Computed values

| formula | case | method | remark | free energy change of the reaction at 25 °C with every gaseous species at 1 bar [eV] | free energy change of the reaction at 400 °C with every gaseous species at 1 bar [eV] | free energy change of the reaction at 900 °C with every gaseous species at 1 bar [eV] |
|---|---|---|---|---|---|---|
| Si32C16O48H32 supercell representing OSG (SiCOH) with one CH2 bridge per three oxygen bridges | reaction Si-C + HCl → Si-Cl + H-C of one molecule with one Si-C bond, attack on Si bonded to 2 O and 2 C, cleaving one 1.87 Å bond to C that carries 2 H and 2 Si, at 109°, 110° and 111° to that bond, site chosen for low TS energy | r2SCAN+rVV10 | this method missed its lab check on reaction energies; the glass is a bond-switching model | 0.53 | 1.10 | 1.84 |